Simulation summary

compound  symmetry  system  functional  remark  (−1/−3) thermodynamic transition level above the valence band edge [eV]  (−1/−3) thermodynamic transition level below the conduction band edge [eV]
alpha-Si3N4  P31c  interstitial P  r2SCAN with HSE06 band edges  a lower state may be missing; the host's gap may be too narrow  4.93  1.20